First-principles data

Ba4Zn2Si4SO13 (space group P1)
functional: PBEsol
calculated largest energy gap near the Fermi level: 3.697 eV
calculated gap between the highest occupied and lowest unoccupied levels: 3.697 eV

MgTi₅Ni₆ (space group C2/m, #12), point defect Sc_Ti (site 2 of 3), substituted fraction x = 1/10
functional: r2SCAN
energy of substitution: -0.08 eV